r2SCAN + transition-state theory with r2SCAN vibrations predicts that the Al adatom on the Os2Al3-type Ru2Al3(001) surface with Al termination (unreconstructed surface, lowest-energy termination) (remark: this method missed its lab check on pure metals' adatoms; uses lower magnetic states in which it wasn't relaxed) has a log10 D_defect (cm²/s) at 300 °C of -5.3, a log10 of the surface mass-transport diffusivity δD (cm³/s) at 100 °C, stoichiometric crystal of -40.5, a log10 of the surface mass-transport diffusivity δD (cm³/s) at 300 °C, stoichiometric crystal of -29.6 and a log10 of the surface mass-transport diffusivity δD (cm³/s) at 400 °C, stoichiometric crystal of -26.5.

DFT-LDA gives Ca:HfO2 in the antipolar Pbca phase, 3.12 cation% Ca, with compensating V_O on 1.56% of O sites (in-plane cell vectors of the polar phase's (001) plane scaled by 0% biaxial strain, own orientation of lowest energy, one special quasi-random Hf31CaO63 cell) (remark: not checked against measurements) a smallest pseudocubic lattice constant of 4.981 Å, an intermediate pseudocubic lattice parameter of 5.011 Å and a long-axis lattice parameter of the pseudocubic cell of 5.185 Å.

RPBE//r2SCAN+rVV10 predicts that the removal of one surface atom as SiH3(g) on H-terminated Si(111) (one H per top Si atom) with 6.9 H per nm² additionally adsorbed (1.15 nm^2 surface supercell) (remark: not checked against measurements; a rebuilt layer, which a real surface needn't reach; an upper bound) has a removal energy at the easiest site found, with any ligands taken from the surface of 1.69 eV.

r2SCAN on HSE06 geometries gives a native C interstitial (C_i) in 4H-SiC (4H polytype, charge -1, spin 1/2, about Cs symmetry, nucleus: Si with 4 C at 1.78 to 1.90 Å, 1.78 Å from the atom with the most spin, the higher in isotropic coupling's size of 2 such) a local spin population from Voronoi analysis of 0.013 electrons.

r²SCAN predicts that F-43m SiGe with [N_Ge] = 1.5×10²¹ cm⁻³ (6.25% of Ge sites) (ordered alloy at its undoped r2SCAN lattice constants, regularly spaced neutral dopants with local 3m symmetry) (remark: not checked against measurements; another form is close in energy, and other methods may prefer it) has an average distance from N to its nearest neighbors of 2.176 Å, a minimum nearest-neighbour distance of N of 1.854 Å, a longest N nearest-neighbor bond length of 3.142 Å, a N displacement from the substitutional site of 0.61 Å, a mag. moment/dopant of 1 Bohr magnetons and a mean undoped-host bond length at the substitution site of 2.402 Å.

optB88-vdW//rev-vdW-DF2 gives H2 on O-precovered Ru(0001) (11.8 O/nm²) (cell cross-section 1.02 nm^2) (remark: the same calculation in rev-vdW-DF2 missed its lab check on clean surfaces; a stray imaginary mode, so a lower structure may lie near; it may split as it lands; it binds differently on the clean surface) an adsorption energy relative to that on the clean surface (positive = destabilized) of 0.35 eV.

r2SCAN+rVV10 predicts that Y/W co-doped tetragonal ZrO2 (P42/nmc) with 12.5% Y and 6.25% W on the cation sites (relaxed lattice parameters and positions (zero stress), one Zr26Y4W2O64 SQS, no configurational averaging) (remark: the tetragonal cell is distorted, and is tetragonal only on average) has a volumetric mass density of 6.241 g/cc and an effective polar-mode frequency of 245 1/cm.

HSE06 on r2SCAN geometries predicts that cubic SiC (3C, F-43m) with 3.7% of the carbon atoms replaced by aluminum (1.8×10²¹ cm⁻³) (periodic dopants in charge state q = 0, undoped lattice parameters from r2SCAN, w/o SOC) (remark: not checked against measurements; the valence band edge is ill-defined) has a computed mean energy of the second-lowest majority-spin impurity band in the gap (above the valence band edge) of 1.36 eV, a computed bottom of the second-lowest majority-spin impurity band in the gap (above the valence band edge) of 0.97 eV, a computed top of the second-lowest majority-spin impurity band in the gap (above the valence band edge) of 1.60 eV, a filling of the second-lowest majority-spin impurity band in the gap of 100 %, a share on Al of the second-lowest majority-spin impurity band in the gap of 20 % and a weight of the second-lowest majority-spin in-gap impurity band on the atoms neighboring Al of 30 %.